Simulation summary

Compound & Symmetry & Theory & Formation energy [eV per atom] & experiment \\
\hline
KLaW2O8 & C2/m & hybrid DFT (HSE06) & -2.58 & - \\
pyrochlore Ti$_{2}$Y$_{2}$O$_{7}$ & - & PBE0 & -3.52 & formation enthalpy -3874 kJ/mol (298 K) \\
Ta$_{5}$N$_{6}$ & #193 & DFT-PBEsol & -1.31 & - \\
Th$_{2}$Se$_{3}$ & #62 & r2SCAN+rVV10 & -1.98 & formation enthalpy -936 kJ/mol, or -1.94 eV/atom (298 K, static bomb calorimetry) \\
TlIBr & #52 & r2SCAN+rVV10 & -0.58 & - \\
GaNi$_{3}$Mn & #87 & DFT (r2SCAN) & -0.31 & - \\
Zr2NiGe2 & C2/m & DFT (r2SCAN) & -0.84 & - \\
Tl$_{2}$B$_{12}$H$_{12}$ & #202 & r2SCAN+rVV10 & -0.22 & - \\
RhPd & R-3m & optB86b-vdW & 0.03 & - \\
CaSb$_{3}$ & #2 & DFT (r2SCAN) & -0.53 & - \\
Hg$_{2}$Sr$_{5}$ & #15 & DFT-PBEsol & -0.34 & - \\
IrGdGe$_{2}$ & #71 & DFT (r2SCAN) & -0.85 & - \\
RhAlO$_{3}$ & #194 & DFT (r2SCAN) & -2.08 & - \\
BiLaCaSrO$_{6}$ & #7 & r2SCANh & -2.64 & - \\
Zn$_{2}$Ge$_{2}$AsP$_{3}$ & #5 & DFT (r2SCAN) & -0.27 & - \\
Ga$_{3}$ZrY & #71 & DFT (r2SCAN) & -0.67 & - \\
Fe$_{2}$S$_{3}$O$_{12}$ & #148 & r2SCAN+U & -1.60 & formation enthalpy -2583 kJ/mol (298.15 K) \\
hexagonal SnFe$_{3}$ & - & DFT (r2SCAN) & 0.07 & - \\
K$_2$ZnTe$_2$ & Ibam & hybrid DFT (HSE06) & -1.01 & - \\
Cu$_{2}$PS$_{4}$ & #82 & DFT (r2SCAN) & -0.31 & - \\
HfSeS & #156 & r2SCAN+rVV10 & -1.67 & - \\
Ga$_{2}$C$_{4}$As$_{2}$N$_{2}$H$_{16}$Se$_{7}$ & #15 & r2SCAN+rVV10 & -0.30 & - \\
RbCs$_{6}$As & #15 & DFT (r2SCAN) & -0.19 & - \\
SnScRbO$_{4}$ & #12 & hybrid DFT (HSE06) & -2.38 & - \\
Cu$_{4}$Ti$_{2}$Sc & #139 & DFT (r2SCAN) & -0.17 & - \\
Ag$_{4}$TeSe$_{2}$ & #12 & DFT (r2SCAN) & -0.05 & - \\
murdochite-type MnMg$_{6}$O$_{8}$ & - & r2SCAN+U & -2.85 & - \\
Bi$_{2}$Te & #164 & HSE06+D3 & -0.15 & - \\
Ag2Nb4O11 & Cc & DFT (r2SCAN) & -2.42 & - \\
Ba4Ta2O9 & P321 & hybrid DFT (HSE06) & -3.08 & - \\
CaLi$_{2}$SiO$_{4}$ & #121 & DFT (r2SCAN) & -2.91 & - \\
Mg$_{3}$Mn$_{5}$O$_{16}$B$_{4}$ & #1 & DFT (r2SCAN) & -2.50 & - \\